{"compound": "WMo2AlC2", "space_group": "P6_3/mmc, #194", "method": "GGA-PBEsol", "DOS within ~0.4 eV of E_F [states/eV per atom]": 0.646, "G_H [GPa]": 114.3, "polycrystalline Young's modulus (Hill) [GPa]": 295.9, "C11 [GPa]": 399.6, "C12 [GPa]": 169.0, "C13 [GPa]": 159.7}
{"compound": "SrIn2", "space_group": "Imma", "method": "TM", "DOS within ~0.4 eV of E_F [states/eV per atom]": 0.417}
{"compound": "Ca2Mg4Pd3Pt", "space_group": "Amm2, #38", "method": "r²SCAN", "DOS within ~0.4 eV of E_F [states/eV per atom]": 0.348, "largest normal-mode wavenumber at the simulation cell's Brillouin-zone center [1/cm]": 334.0, "enthalpy of mixing ΔH_mix from the I4/mmm end members CaMg2Pt2 and CaMg2Pd2 [meV per atom]": -0.742}
{"compound": "B2 ruthenium aluminide", "method": "SCAN", "DOS within ~0.4 eV of E_F [states/eV per atom]": 0.736}